Simulation summary

We ran r2SCAN+U on Ca3Cr2Si4O14 (C2/c, no. 15) and found that its C11 is 156 GPa, its C12 is 66.7 GPa, its C13 is 77.0 GPa, its C22 is 192 GPa, its C23 is 83.7 GPa and its C33 is 249 GPa. We ran r²SCAN on MoMn2P12 (C2/c) and found that its C11 is 291 GPa, its C12 is 67.1 GPa, its C13 is 79.7 GPa, its C22 is 358 GPa, its C23 is 43.5 GPa and its C33 is 316 GPa. We ran r2SCAN+rVV10 on BaTe2 (barium ditelluride) (C2/m, no. 12) (remark: elastically unstable) and found that its C11 is 42.3 GPa, its C12 is 7.0 GPa, its C13 is 2.5 GPa, its C22 is 54.5 GPa, its C23 is 21.8 GPa and its C33 is 54.4 GPa. We ran r2SCAN+U on Na2CuFeF7 (Cc, no. 9) and found that its C44 is 24.4 GPa, its C55 is 27.7 GPa, its C66 is 27.7 GPa, its C15 is 9.8 GPa, its C25 is -2.4 GPa and its C35 is 3.7 GPa. When K2P2S6 (Immm, no. 71) is calculated with r2SCAN+rVV10, the C44 is 10.0 GPa, the C55 is 1.7 GPa and the C66 is 4.9 GPa. We ran r²SCAN on YSc2Ni2 (Cmc2_1, no. 36) and found that its C44 is 21.7 GPa, its C55 is 26.8 GPa and its C66 is 32.1 GPa. When Y3InO (P1, no. 1) is calculated with r2SCAN+rVV10, the C11 is 111 GPa, the C12 is 43.5 GPa, the C13 is 31.8 GPa, the C22 is 114 GPa, the C23 is 45.5 GPa and the C33 is 84.3 GPa. We ran r²SCAN on Zr2O (Pnnm) and found that its C44 is 109 GPa, its C55 is 105 GPa and its C66 is 96.6 GPa.